LAK on r²SCAN geometries run on ZnO (P63mc) with Mg on 2.78% of the Zn sites (1.2×10²¹ cm⁻³), periodic array of neutral dopants, at the undoped r2SCAN lattice, no spin-orbit coupling (remark: the same calculation in HSE06 missed its lab check) finished: calculated doped-minus-undoped band gap difference using the host-like band edges = 0.063 eV
LAK on r²SCAN geometries run on β-Ga2O3 (C2/m) with Mo on 1.67% of the Ga sites (6.3×10²⁰ cm⁻³), periodic array of neutral dopants, site beside 6 O, at the undoped r2SCAN lattice, no spin-orbit coupling (remark: not checked against measurements; other states lie between the host-like edges) finished: calculated doped-minus-undoped band gap difference using the host-like band edges = 0.067 eV
HSE06 on r²SCAN geometries run on ZnO (space group P63mc) doped with 1.2×10²¹ cm⁻³ F (2.78% of the O sublattice), neutral dopants in a periodic supercell, undoped r2SCAN lattice parameters, without SOC (remark: this method missed its lab check) finished: calculated doped-minus-undoped band gap difference using the host-like band edges = -0.166 eV
HSE06 on r²SCAN geometries run on Si3Ge (P-4m2) containing 1.5×10²¹ Te atoms/cm³ in place of 12.5% of the Ge atoms, ordered alloy, neutral dopants in a periodic supercell, undoped r2SCAN lattice parameters, without SOC (remark: this method missed its lab check) finished: calculated doped-minus-undoped band gap difference using the host-like band edges = -0.499 eV
LAK on r²SCAN geometries run on In-doped 4H-SiC (P6₃mc, 1.0×10²¹ cm⁻³, 2.08% of Si sites substituted), periodic supercell, dopant charge state q = 0, h site next to 4 C, undoped r2SCAN cell parameters, site point group 3m, SOC not included (remark: the same calculation in HSE06 missed its lab check; another form is close in energy, and other methods may prefer it) finished: calculated doped-minus-undoped band gap difference using the host-like band edges = -0.065 eV
TASK on r²SCAN geometries run on Bi-doped SiGe (F-43m, 8.7×10²⁰ cm⁻³, 3.7% of Si sites substituted), ordered alloy, neutral dopants in a periodic supercell, undoped r2SCAN lattice parameters, without SOC (remark: the same calculation in HSE06 missed its lab check) finished: calculated doped-minus-undoped band gap difference using the host-like band edges = -0.084 eV
LAK on r²SCAN+rVV10 geometries run on Cl-doped 2H-MoSe2 (P63/mmc) with 2.08% of Se sites substituted (6.7×10²⁰ cm⁻³), layered bulk, neutral dopants in a periodic supercell, undoped r2SCAN+rVV10 lattice parameters, without SOC (remark: the same calculation in HSE06 missed its lab check) finished: calculated doped-minus-undoped band gap difference using the host-like band edges = -0.027 eV
LAK on r²SCAN geometries run on 3C-SiC (F-43m) with P on 1.56% of the C sites (7.6×10²⁰ cm⁻³), periodic array of neutral dopants, at the undoped r2SCAN lattice, no spin-orbit coupling (remark: the same calculation in HSE06 missed its lab check) finished: calculated doped-minus-undoped band gap difference using the host-like band edges = -0.081 eV